DFT results

Compound, Space group, Functional, Result
Y3MgN (yttrium magnesium nitride), R-3c, DFT (r2SCAN), Y 4d PDOS at EF (states/eV/Y atom) 0.68; N 2p PDOS at EF (states/eV/N atom) 0.017
Rh2CrSi (rhodium chromium silicide), I4/mmm, DFT (r2SCAN), Rh 4d PDOS at EF (states/eV/Rh atom) 0.35; Cr 3d PDOS at EF (states/eV/Cr atom) 0.65; Si 3p PDOS at EF (states/eV/Si atom) 0.11
CaPtGeSi2, I4mm, DFT (r2SCAN), Ca 3d PDOS at EF (states/eV/Ca atom) 0.14; Pt 5d PDOS at EF (states/eV/Pt atom) 0.17; Ge 4s PDOS at EF (states/eV/Ge atom) 0.015; Ge 4p PDOS at EF (states/eV/Ge atom) 0.28; Si 3p PDOS at EF (states/eV/Si atom) 0.24
Mg8ZnIn2, Immm, DFT (r2SCAN), Zn 3d PDOS at EF (states/eV/Zn atom) 0.004; In 5s PDOS at EF (states/eV/In atom) 0.054; In 5p PDOS at EF (states/eV/In atom) 0.51
Ti3Sn intermetallic, Pmmn, DFT (r2SCAN), Ti 3d PDOS at EF (states/eV/Ti atom) 0.66; Sn 5s PDOS at EF (states/eV/Sn atom) 0.005; Sn 5p PDOS at EF (states/eV/Sn atom) 0.10
BaPt2Al3 intermetallic, C2/m, DFT (r2SCAN), Ba 5d PDOS at EF (states/eV/Ba atom) 0.43; Pt 5d PDOS at EF (states/eV/Pt atom) 0.18; Al 3p PDOS at EF (states/eV/Al atom) 0.33
HfOs intermetallic, Pm-3m, DFT (r2SCAN), Hf 5d PDOS at EF (states/eV/Hf atom) 0.12; Os 5d PDOS at EF (states/eV/Os atom) 0.059
Mn2NiCuSb2 (manganese nickel copper antimonide), R3m, DFT (r2SCAN), Mn 3d PDOS at EF (states/eV/Mn atom) 0.063; Ni 3d PDOS at EF (states/eV/Ni atom) 0.14; Cu 3d PDOS at EF (states/eV/Cu atom) 0.035; Sb 5s PDOS at EF (states/eV/Sb atom) 0.015; Sb 5p PDOS at EF (states/eV/Sb atom) 0.25
Ni3Rh13, Amm2, DFT (r2SCAN), Ni 3d PDOS at EF (states/eV/Ni atom) 1.05; Rh 4d PDOS at EF (states/eV/Rh atom) 1.15
BaMg2AgSi (barium magnesium silver silicide), I4mm, DFT (r2SCAN), Ba 5d PDOS at EF (states/eV/Ba atom) 0.67; Ag 4d PDOS at EF (states/eV/Ag atom) 0.031; Si 3p PDOS at EF (states/eV/Si atom) 0.46
PdPt3Te8 (palladium platinum telluride), C2/m, r2SCAN+rVV10, Pd 4d PDOS at EF (states/eV/Pd atom) 0.48; Pt 5d PDOS at EF (states/eV/Pt atom) 0.27; Te 5s PDOS at EF (states/eV/Te atom) 0.035; Te 5p PDOS at EF (states/eV/Te atom) 0.41
Y2MgPd4Ge3 (yttrium magnesium palladium germanide), P-4m2, DFT (r2SCAN), Y 4d PDOS at EF (states/eV/Y atom) 0.80; Pd 4d PDOS at EF (states/eV/Pd atom) 0.29; Ge 4s PDOS at EF (states/eV/Ge atom) 0.033; Ge 4p PDOS at EF (states/eV/Ge atom) 0.50
TaNb2Pd intermetallic, P4mm, DFT (r2SCAN), Ta 5d PDOS at EF (states/eV/Ta atom) 1.05; Nb 4d PDOS at EF (states/eV/Nb atom) 0.99; Pd 4d PDOS at EF (states/eV/Pd atom) 0.43
MoCoIr2 intermetallic, Cmcm, DFT (r2SCAN), Mo 4d PDOS at EF (states/eV/Mo atom) 0.64; Co 3d PDOS at EF (states/eV/Co atom) 0.43; Ir 5d PDOS at EF (states/eV/Ir atom) 0.40
Ba4In5Bi6 intermetallic, Cmc21, r2SCAN+rVV10, Ba 5d PDOS at EF (states/eV/Ba atom) 0.25; In 5s PDOS at EF (states/eV/In atom) 0.16; In 5p PDOS at EF (states/eV/In atom) 0.26; Bi 6s PDOS at EF (states/eV/Bi atom) 0.035; Bi 6p PDOS at EF (states/eV/Bi atom) 0.24
Y2Ni2Ag3 intermetallic, Cmmm, DFT (r2SCAN), Y 4d PDOS at EF (states/eV/Y atom) 0.54; Ni 3d PDOS at EF (states/eV/Ni atom) 0.57; Ag 4d PDOS at EF (states/eV/Ag atom) 0.031